RaPb2As2 [R-3m] | HSE06 | calculated electronic band gap: 0.19 eV
Mn(NH3)2Cl2 [C2/m] | r2SCAN+U+rVV10 | calculated electronic band gap: 3.85 eV
CuAs10 [P-1] | r2SCAN+rVV10 | calculated electronic band gap: 0.79 eV
NaLuCl4 [Pbcn] | HSE06 | calculated electronic band gap: 6.45 eV
PbGe(PO4)2 [C2/c] | HSE06 | calculated electronic band gap: 5.89 eV
Li2CeSnS4 [P2/m] | HSE06 | calculated electronic band gap: 0.00 eV
ThSe2 [Pnma] | HSE06 | calculated electronic band gap: 1.23 eV
La7BiSb2N2 [I4/mmm] | r2SCAN+rVV10 | calculated electronic band gap: 0.00 eV